{"formula": "Hf2PbSnO6", "sg": "Amm2", "xc": "GGA-PBEsol", "remark": "doubtful: it includes the strain energy of another functional's geometry", "E_form [eV/atom]": -2.53}